Calculated properties

## CuCNTe [R3m]
MACE-MPA-0 (machine-learned potential) results
volume: 23.9 Å³/atom